Simulation summary

non-crystalline Ga-Zn oxide of metal composition Ga:Zn = 1:1, O atom (bonded to 1 Ga and 2 Zn at 1.82 to 1.96 Å), sample 3, generated by quenching, no defect introduced
functional: HSE06 on r²SCAN geometries
remark: such values missed their lab check; a learned potential made the glass
oxygen-17 quadrupolar coupling C_Q: 5.04 MHz

non-crystalline In–Ga–Zn oxide with [In]:[Ga]:[Zn] = 2:3:1, O atom (bonded to 1 In and 3 Ga at 1.84 to 2.43 Å), sample 6, generated by quenching, no defect introduced
functional: DFT (r2SCAN)
remark: such values missed their lab check; a learned potential made the glass
oxygen-17 quadrupolar coupling C_Q: -3.22 MHz
EFG tensor asymmetry: 0.26

non-crystalline In-Zn oxide of metal composition In:Zn = 2:1, O atom (bonded to 4 In; 3.48 Å from the defect) at an O vacancy holding one H (charge +1; as H on metal; the missing O was bonded to 2 In and 2 Zn; nearest metals Zn at 2.2 Å, Zn at 2.3 Å, In at 2.3 Å, In at 2.6 Å and In at 3.0 Å)
functional: HSE06 on r²SCAN geometries
remark: such values missed their lab check; a learned potential made the glass
oxygen-17 quadrupolar coupling C_Q: -2.14 MHz

non-crystalline In-Zn oxide of metal composition In:Zn = 5:1, O atom (neighbours Zn at 1.90 Å (which has 4 O), In at 2.05 Å (5 O), In at 2.21 Å (4 O), In at 2.38 Å (6 O); 2.36 Å from the defect) at an O vacancy (charge 0; the missing O was bonded to 3 In; nearest metals In at 1.8 Å, In at 1.9 Å, In at 2.4 Å, Zn at 3.0 Å and In at 3.8 Å)
functional: LAK on r²SCAN geometries
remark: such values missed their lab check; a learned potential made the glass
oxygen-17 quadrupolar coupling C_Q: 1.36 MHz
EFG tensor asymmetry: 0.65

non-crystalline In-Ga oxide of metal composition In:Ga = 1:1, O atom (bonded to 2 In and 2 Ga; 3.84 Å from the defect) at interstitial H (charge -1; as H on metal; nearest metals Ga at 1.7 Å, Ga at 2.0 Å, In at 3.1 Å, In at 3.1 Å and In at 3.3 Å)
functional: DFT (r2SCAN)
remark: such values missed their lab check; a learned potential made the glass; usually not the lowest form at this charge
oxygen-17 quadrupolar coupling C_Q: 2.92 MHz
EFG tensor asymmetry: 0.68

a-InGaZnO4 obtained at a quenching rate of 270 K ps⁻¹, O atom (of a hydroxyl; neighbours Zn at 1.94 Å (which has 4 O), Zn at 2.03 Å (4 O), In at 2.49 Å (4 O); H at 0.979 Å; 0.98 Å from the defect) at interstitial H (charge -1; as a hydroxyl; nearest metals Zn at 2.3 Å, Zn at 2.4 Å, In at 3.0 Å, Ga at 3.0 Å and In at 3.0 Å)
functional: LAK on r²SCAN geometries
remark: such values missed their lab check; a learned potential made the glass; metals trap two of the electrons, and in HSE06 such forms are almost never as stable as charge +1
oxygen-17 quadrupolar coupling C_Q: -5.72 MHz
EFG tensor asymmetry: 0.35

non-crystalline Ga-Zn oxide of metal composition Ga:Zn = 1:5, O atom (bonded to 2 Ga and 2 Zn; to 2 Ga and 1 Zn without the defect; 3.11 Å from the defect) at interstitial H (charge +1; as a hydroxyl; nearest metals Zn at 2.5 Å, Zn at 2.5 Å, Ga at 2.7 Å, Zn at 2.9 Å and Zn at 3.3 Å)
functional: HSE06 on r²SCAN geometries
remark: such values missed their lab check; a learned potential made the glass
oxygen-17 quadrupolar coupling C_Q: -3.81 MHz

Ga2O3 (amorphous), O atom (bonded to 3 Ga; 2.74 Å from the defect) at an O vacancy (charge +2; the missing O was bonded to 3 Ga; nearest metals Ga at 1.8 Å, Ga at 2.5 Å, Ga at 2.5 Å, Ga at 2.5 Å and Ga at 3.1 Å)
functional: DFT (r2SCAN)
remark: such values missed their lab check; a learned potential made the glass; includes a lasting rearrangement of the glass
oxygen-17 quadrupolar coupling C_Q: 5.98 MHz
EFG tensor asymmetry: 0.42

non-crystalline In-Ga oxide of metal composition In:Ga = 1:5, O atom (bonded to 2 In and 2 Ga; 3.36 Å from the defect) at an O vacancy holding one H (charge +1; as H on metal; the missing O was bonded to 1 In and 2 Ga; nearest metals Ga at 1.7 Å, In at 2.1 Å, Ga at 2.3 Å, Ga at 3.2 Å and Ga at 3.4 Å)
functional: LAK on r²SCAN geometries
remark: such values missed their lab check; a learned potential made the glass
oxygen-17 quadrupolar coupling C_Q: 2.68 MHz

non-crystalline In–Ga–Zn oxide with [In]:[Ga]:[Zn] = 3:2:1, O atom (bonded to 3 In and 1 Ga; 2.84 Å from the defect) at an O vacancy holding two H (charge +2; as one H on metal and a hydroxyl; the missing O was bonded to 3 In and 1 Ga; nearest metals In at 2.1 Å, In at 2.2 Å, Ga at 2.4 Å, In at 2.4 Å and Ga at 3.7 Å)
functional: LAK on r²SCAN geometries
remark: such values missed their lab check; a learned potential made the glass
oxygen-17 quadrupolar coupling C_Q: -1.53 MHz

non-crystalline In–Ga–Zn oxide with [In]:[Ga]:[Zn] = 1:3:6, O atom (bonded to 1 In and 3 Zn at 1.94 to 2.29 Å), sample 7, generated by quenching, no defect introduced
functional: DFT (r2SCAN)
remark: such values missed their lab check; a learned potential made the glass
oxygen-17 quadrupolar coupling C_Q: 2.89 MHz
EFG tensor asymmetry: 0.44

non-crystalline Ga-Zn oxide of metal composition Ga:Zn = 2:1, O atom (bonded to 2 Ga and 1 Zn; 3.50 Å from the defect) at interstitial H (charge +1; as a hydroxyl; nearest metals Zn at 2.3 Å, Ga at 2.4 Å, Ga at 2.9 Å, Zn at 3.0 Å and Ga at 3.1 Å)
functional: LAK on r²SCAN geometries
remark: such values missed their lab check; a learned potential made the glass; includes a lasting rearrangement of the glass
oxygen-17 quadrupolar coupling C_Q: 5.54 MHz

non-crystalline In–Ga–Zn oxide with [In]:[Ga]:[Zn] = 4:1:1, O atom (bonded to 4 In; 3.76 Å from the defect) at an O vacancy (charge 0; the missing O was bonded to 3 In; nearest metals In at 1.7 Å, In at 2.1 Å, In at 2.5 Å, In at 3.1 Å and In at 3.1 Å)
functional: DFT (r2SCAN)
remark: such values missed their lab check; a learned potential made the glass; it may ionize in a larger cell
oxygen-17 quadrupolar coupling C_Q: -2.59 MHz
EFG tensor asymmetry: 0.87

amorphous In-Ga oxide (In:Ga = 3:1), O atom (bonded to 4 In at 2.06 to 2.23 Å), defect-free, quenched sample 8
functional: HSE06 on r²SCAN geometries
remark: such values missed their lab check; a learned potential made the glass
oxygen-17 quadrupolar coupling C_Q: 2.61 MHz

non-crystalline In–Ga–Zn oxide with [In]:[Ga]:[Zn] = 2:1:2, O atom (bonded to 3 In and 1 Zn; 3.29 Å from the defect) at interstitial H (charge -1; as a hydroxyl; nearest metals Zn at 2.4 Å, In at 2.5 Å, Zn at 2.7 Å, In at 2.9 Å and In at 3.0 Å)
functional: DFT (r2SCAN)
remark: such values missed their lab check; a learned potential made the glass; it may ionize in a larger cell; metals trap two of the electrons, and in HSE06 such forms are almost never as stable as charge +1
oxygen-17 quadrupolar coupling C_Q: 2.25 MHz
EFG tensor asymmetry: 0.65

non-crystalline In-Ga oxide of metal composition In:Ga = 1:2, O atom (bonded to 1 In and 2 Ga; 3.91 Å from the defect) at an O vacancy (charge +2; the missing O was bonded to 2 In and 1 Ga; nearest metals Ga at 2.0 Å, In at 2.1 Å, In at 2.5 Å, In at 3.0 Å and In at 3.2 Å)
functional: LAK on r²SCAN geometries
remark: such values missed their lab check; a learned potential made the glass
oxygen-17 quadrupolar coupling C_Q: 3.61 MHz

amorphous In-Zn oxide (In:Zn = 1:3), O atom (of a hydroxyl; neighbours Zn at 1.99 Å (which has 4 O), Zn at 1.99 Å (4 O), Zn at 1.99 Å (4 O); H at 1.033 Å; 1.03 Å from the defect) at interstitial H (charge +1; as a hydroxyl; nearest metals Zn at 2.4 Å, Zn at 2.4 Å, Zn at 2.5 Å, Zn at 2.5 Å and In at 3.0 Å)
functional: DFT (r2SCAN)
remark: such values missed their lab check; a learned potential made the glass; includes a lasting rearrangement of the glass; the sign means little, as η is near 1
oxygen-17 quadrupolar coupling C_Q: 2.45 MHz
EFG tensor asymmetry: 0.86

non-crystalline Ga-Zn oxide of metal composition Ga:Zn = 5:1, O atom (bonded to 3 Ga; 3.42 Å from the defect) at an O vacancy (charge +2; the missing O was bonded to 3 Ga; nearest metals Ga at 2.0 Å, Ga at 2.2 Å, Ga at 2.2 Å, Ga at 3.1 Å and Ga at 3.6 Å)
functional: LAK on r²SCAN geometries
remark: such values missed their lab check; a learned potential made the glass
oxygen-17 quadrupolar coupling C_Q: 4.47 MHz

non-crystalline In–Ga–Zn oxide with [In]:[Ga]:[Zn] = 1:1:2, O atom (bonded to 1 In, 1 Ga and 1 Zn; 3.90 Å from the defect) at interstitial H (charge -1; as H on metal; nearest metals Zn at 1.8 Å, Zn at 1.8 Å, Zn at 2.5 Å, Zn at 2.7 Å and In at 3.0 Å)
functional: LAK on r²SCAN geometries
remark: such values missed their lab check; a learned potential made the glass; usually not the lowest form at this charge
oxygen-17 quadrupolar coupling C_Q: 3.54 MHz

non-crystalline In-Ga oxide of metal composition In:Ga = 2:1, O atom (of a hydroxyl; neighbours In at 2.16 Å (which has 6 O), In at 2.27 Å (6 O), In at 2.32 Å (6 O); H at 0.991 Å; 0.99 Å from the defect) at interstitial H (charge -1; as a hydroxyl; nearest metals In at 2.5 Å, In at 2.7 Å, In at 2.7 Å, In at 2.7 Å and In at 2.8 Å)
functional: DFT (r2SCAN)
remark: such values missed their lab check; a learned potential made the glass; metals trap two of the electrons, and in HSE06 such forms are almost never as stable as charge +1; includes a lasting rearrangement of the glass
oxygen-17 quadrupolar coupling C_Q: -4.37 MHz
EFG tensor asymmetry: 0.59

amorphous In-Ga-Zn oxide (In:Ga:Zn = 2:1:3), O atom (bonded to 2 In and 2 Zn; 2.63 Å from the defect) at an O vacancy holding two H (charge +2; as one H on metal and a hydroxyl; the missing O was bonded to 3 In and 1 Zn; nearest metals In at 2.1 Å, In at 2.1 Å, Zn at 2.5 Å, In at 2.6 Å and Zn at 3.2 Å)
functional: DFT (r2SCAN)
remark: such values missed their lab check; a learned potential made the glass
oxygen-17 quadrupolar coupling C_Q: -2.56 MHz
EFG tensor asymmetry: 0.84

In2O3 (amorphous), O atom (bonded to 3 In; 3.96 Å from the defect) at interstitial H (charge -1; as H on metal; nearest metals In at 1.9 Å, In at 2.0 Å, In at 2.9 Å, In at 3.3 Å and In at 3.4 Å)
functional: LAK on r²SCAN geometries
remark: such values missed their lab check; a learned potential made the glass; the structure isn't a minimum in HSE06; usually not the lowest form at this charge
oxygen-17 quadrupolar coupling C_Q: 3.96 MHz

non-crystalline Ga-Zn oxide of metal composition Ga:Zn = 1:2, O atom (bonded to 1 Ga and 2 Zn; 3.93 Å from the defect) at interstitial H (charge +1; as a hydroxyl; nearest metals Ga at 2.4 Å, Zn at 2.5 Å, Zn at 2.5 Å, Zn at 2.7 Å and Zn at 2.7 Å)
functional: DFT (r2SCAN)
remark: such values missed their lab check; a learned potential made the glass; includes a lasting rearrangement of the glass
oxygen-17 quadrupolar coupling C_Q: 5.33 MHz
EFG tensor asymmetry: 0.52